Formula	Symmetry	Theory	Result
Cr₃GeC	Cmcm	r²SCAN	volume 11.8 Å³/atom
HfPdGe	P63mc	r²SCAN	bulk modulus 146 GPa
InAlSe2	I4/mcm	HSE06	calculated band gap 0.12 eV
BaLaMnF₇	P2₁/c	r2SCAN+U	calculated least direct gap 4.80 eV